Computed values

stepped Ir(211) with one Ir atom at a depth of 0.7 Å replaced by Pd was studied in RPBE on rescaled rev-vdW-DF2 geometries (remark: the same calculation in rev-vdW-DF2 missed its lab check on pure metals), where its substitutional formation energy E_form (Pd supplied by solid palladium, Ir removed to solid iridium) equals 0.00 eV and its solute segregation energy (zero at the corresponding site 4.6 Å deep, negative where this site is more stable) equals -0.47 eV.
a single substitutional Nb impurity in the surface plane of Rh(111) was studied in RPBE on rescaled rev-vdW-DF2 geometries (remark: the same calculation in rev-vdW-DF2 missed its lab check on pure metals), where its substitutional formation energy E_form (Nb supplied by solid niobium, Rh removed to solid rhodium) equals -1.55 eV and its solute segregation energy (zero at the corresponding site 4.3 Å deep, negative where this site is more stable) equals 0.30 eV.
Nb_Ta substitutional defect in amorphous Cu50Ta50 (mean over sites) was studied in PBEsol on r²SCAN geometries (remark: not checked against measurements; a learned potential made the glass; only 2 sites gave a value), where its substitutional defect formation energy (bulk Nb and bulk Ta reservoirs) equals -0.02 eV.
Within RPBE on r²SCAN geometries, In_Mo substitutional defect in amorphous MoN (mean over sites) (remark: not checked against measurements; a learned potential made the glass) is found to have a substitutional defect formation energy (bulk In and bulk Mo reservoirs) of 2.47 eV.
Within RPBE on rescaled rev-vdW-DF2 geometries, a single Ni-for-Al substitution in the terminating Al plane of NiAl(100) (remark: the same calculation in rev-vdW-DF2 missed its lab check on pure metals; the clean slab may be magnetic) is found to have a formation energy of substitutional Ni with respect to elemental solid Al and ferromagnetic bulk Ni of 0.12 eV.
Zr replacing one Ni atom at a depth of 0.7 Å in Ni-terminated δ-Ni2Si(100) (axes b < a < c) was studied in rev-vdW-DF2 (remark: this method missed its lab check on pure metals; the clean slab may be magnetic), where its Zr_Ni defect formation energy (μ_Zr from solid Zr, μ_Ni from ferromagnetic bulk Ni) equals 0.41 eV.
Within rev-vdW-DF2, S_Mo in MoSi2(10-11) (hexagonal, Si termination, site depth 4.6 Å) (S relaxes off the site) (remark: this method missed its lab check on pure metals) is found to have a reaction energy for substituting S for Mo, consuming H2S(g) and releasing H2(g) and Mo(s) of 3.70 eV.
Re_Ti substitutional defect in amorphous Ti47N33O20 (mean over sites) was studied in r2SCAN meta-GGA (remark: not checked against measurements; a learned potential made the glass), where its substitutional defect formation energy (bulk Re and bulk Ti reservoirs) equals 3.79 eV.
Within BEEF-vdW on rescaled rev-vdW-DF2 geometries, Si/Ti-terminated TiSi(210) with one Si atom 0.7 Å below the surface replaced by Ir (axes b < c < a) (remark: the same calculation in rev-vdW-DF2 missed its lab check on pure metals) is found to have a substitutional formation energy E_form (Ir supplied by solid iridium, Si removed to solid silicon) of 0.49 eV and a solute segregation energy (zero at the corresponding site 5.0 Å deep, negative where this site is more stable) of -0.36 eV.
Within r²SCAN+rVV10 on rescaled rev-vdW-DF2 geometries, stepped Mo(321) with one Mo atom at a depth of 2.3 Å replaced by Rh (remark: the same calculation in rev-vdW-DF2 missed its lab check on pure metals) is found to have a substitutional formation energy E_form (Rh supplied by solid rhodium, Mo removed to solid molybdenum) of 0.90 eV and a solute segregation energy (zero at the corresponding site 4.0 Å deep, negative where this site is more stable) of 0.37 eV.
Within PBEsol on r²SCAN geometries, Nb_W substitutional defect in amorphous W36Si14N50 (mean over sites) (remark: not checked against measurements; a learned potential made the glass) is found to have a substitutional defect formation energy (bulk Nb and bulk W reservoirs) of -1.19 eV.
Within r²SCAN+rVV10 on rescaled rev-vdW-DF2 geometries, Ge_Ti defect at a depth of 4.2 Å in Si-terminated C49-TiSi2(021) (axes a < c < b) (remark: the same calculation in rev-vdW-DF2 missed its lab check on pure metals; the real surface would probably be partly covered by its own adatoms) is found to have a substitutional formation energy E_form (Ge supplied by solid germanium, Ti removed to solid titanium) of 5.24 eV.
Hf_Ti substitutional defect in amorphous Ti47N33O20 (mean over sites) was studied in RPBE on r²SCAN geometries (remark: not checked against measurements; a learned potential made the glass), where its substitutional defect formation energy (bulk Hf and bulk Ti reservoirs) equals 0.31 eV.
Sc in place of one Si atom 5.6 Å below the Si-terminated ZrSi2(021) surface (axes c < a < b, Sc relaxes off the site) was studied in RPBE on rescaled rev-vdW-DF2 geometries (remark: the same calculation in rev-vdW-DF2 missed its lab check on pure metals), where its substitutional formation energy E_form (Sc supplied by solid scandium, Si removed to solid silicon) equals 1.28 eV.
Within rev-vdW-DF2, Ru(10-15) (stepped surface) with H on one top-plane Ru site (H sits at the side of the vacancy, whose formation is included) (remark: this method missed its lab check on pure metals) is found to have a substitutional formation energy of H on the Ru site relative to ½ H2(g) and bulk Ru of 0.05 eV and a solute segregation energy (zero at the corresponding site 3.9 Å deep, negative where this site is more stable) of -2.51 eV.
Within r²SCAN+rVV10 on rescaled rev-vdW-DF2 geometries, Co/Si-terminated CoSi2(110) with one Co atom 1.9 Å below the surface replaced by Rh (remark: the same calculation in rev-vdW-DF2 missed its lab check on pure metals) is found to have a Rh_Co defect formation energy (μ_Rh from solid Rh, μ_Co from ferromagnetic bulk Co) of -0.06 eV and a solute segregation energy (zero at the corresponding site 3.8 Å deep, negative where this site is more stable) of 0.11 eV.
Within RPBE on r²SCAN geometries, Nb on Ir's site in amorphous Ir45Ta55 (mean over sites) (remark: not checked against measurements; a learned potential made the glass; only 2 sites gave a value) is found to have a substitutional defect formation energy (bulk Nb and bulk Ir reservoirs) of 0.97 eV.
Zr_Ti substitutional defect in amorphous Ti38B25N37 (mean over sites) was studied in RPBE on r²SCAN geometries (remark: not checked against measurements; a learned potential made the glass), where its substitutional defect formation energy (bulk Zr and bulk Ti reservoirs) equals 0.32 eV.
substitutional Ir at the Ta site 3.3 Å below the Si-terminated TaSi2(10-12) surface was studied in BEEF-vdW on rescaled rev-vdW-DF2 geometries (remark: the same calculation in rev-vdW-DF2 missed its lab check on pure metals), where its substitutional formation energy E_form (Ir supplied by solid iridium, Ta removed to solid tantalum) equals 0.72 eV and its solute segregation energy (zero at the corresponding site 4.2 Å deep, negative where this site is more stable) equals -0.37 eV.
Pt_Ru substitutional defect in amorphous Ru50Zr50 (mean over sites) was studied in r2SCAN meta-GGA (remark: not checked against measurements; a learned potential made the glass), where its substitutional defect formation energy (bulk Pt and bulk Ru reservoirs) equals -1.44 eV.
Bi_Pd substitutional defect in amorphous Pd80Si20 (mean over sites) was studied in RPBE on r²SCAN geometries (remark: not checked against measurements; a learned potential made the glass), where its substitutional defect formation energy (bulk Bi and bulk Pd reservoirs) equals 0.89 eV.
La_Ta substitutional defect in amorphous Ru37Ta37N26 (mean over sites) was studied in PBEsol on r²SCAN geometries (remark: not checked against measurements; a learned potential made the glass; only 2 sites gave a value), where its substitutional defect formation energy (bulk La and bulk Ta reservoirs) equals 0.94 eV.
Within rev-vdW-DF2, a single Pd-for-Si substitution in the terminating Si plane of Mo3Si(110) (remark: this method missed its lab check on pure metals) is found to have a substitutional formation energy E_form (Pd supplied by solid palladium, Si removed to solid silicon) of 1.35 eV and a solute segregation energy (zero at the corresponding site 3.2 Å deep, negative where this site is more stable) of 0.06 eV.
Within BEEF-vdW on rescaled rev-vdW-DF2 geometries, substitutional Nb replacing one Ti atom at a depth of 2.2 Å beneath the TiN(100) surface (remark: the same calculation in rev-vdW-DF2 missed its lab check on pure metals; run without spin, though it may be magnetic) is found to have a substitutional formation energy E_form (Nb supplied by solid niobium, Ti removed to solid titanium) of 1.48 eV.
Sc in place of one Cu atom in the top plane of the Cu(110) surface was studied in rev-vdW-DF2 (remark: this method missed its lab check on pure metals), where its substitutional formation energy E_form (Sc supplied by solid scandium, Cu removed to solid copper) equals -0.74 eV and its solute segregation energy (zero at the corresponding site 3.7 Å deep, negative where this site is more stable) equals -0.55 eV.
Within RPBE on r²SCAN geometries, Au on Zr's site in amorphous Cu50Zr50 (mean over sites) (remark: not checked against measurements; a learned potential made the glass; only 1 site gave a value) is found to have a substitutional defect formation energy (bulk Au and bulk Zr reservoirs) of -0.40 eV.
Within r2SCAN meta-GGA, Zr_W substitutional defect in amorphous W64B20N16 (mean over sites) (remark: not checked against measurements; a learned potential made the glass) is found to have a substitutional defect formation energy (bulk Zr and bulk W reservoirs) of -0.58 eV.
Within RPBE on rescaled rev-vdW-DF2 geometries, Sc in place of one Si atom 3.0 Å below the Co/Si-terminated CoSi(100) surface (remark: the same calculation in rev-vdW-DF2 missed its lab check on pure metals; the clean slab may be magnetic) is found to have a substitutional formation energy E_form (Sc supplied by solid scandium, Si removed to solid silicon) of 0.87 eV.
Si substituting for one Ni atom in the outermost layer of the ferromagnetic Ni(100) surface was studied in BEEF-vdW on rescaled rev-vdW-DF2 geometries (remark: the same calculation in rev-vdW-DF2 missed its lab check on pure metals), where its Si_Ni defect formation energy (μ_Si from solid Si, μ_Ni from ferromagnetic bulk Ni) equals -1.62 eV and its solute segregation energy (zero at the corresponding site 5.2 Å deep, negative where this site is more stable) equals -0.10 eV.
Pd substituting for one W atom at a depth of 2.2 Å in W(110) was studied in rev-vdW-DF2 (remark: this method missed its lab check on pure metals), where its substitutional formation energy E_form (Pd supplied by solid palladium, W removed to solid tungsten) equals 1.12 eV and its solute segregation energy (zero at the corresponding site 4.4 Å deep, negative where this site is more stable) equals -0.08 eV.
Within r2SCAN meta-GGA, Be on Ni's site in amorphous Ni55W45 (mean over sites) (remark: not checked against measurements; a learned potential made the glass) is found to have a substitutional defect formation energy (bulk Be and bulk Ni reservoirs) of -0.31 eV.
Within RPBE on r²SCAN geometries, Y_Ta substitutional defect in amorphous Ni50Ta50 (mean over sites) (remark: not checked against measurements; a learned potential made the glass; only 2 sites gave a value) is found to have a substitutional defect formation energy (bulk Y and bulk Ta reservoirs) of 1.32 eV.